Calculated properties

According to HSE06 at r2SCAN's lattice, the C–H complex (C(N)–H(i)) in BN in F-43m (defect charge 0, Cs point symmetry) has a bond length H-C (at the defect) of 1.073 Å.
According to r²SCAN, the B–H complex (B(Si)–H(i)) in 3C-SiC (3C polytype, charge 0, C3v symmetry) has a bond length H-C (at the defect) of 1.088 Å, a bond length B-H (at the defect) of 1.557 Å and a net spin moment of 0 μB.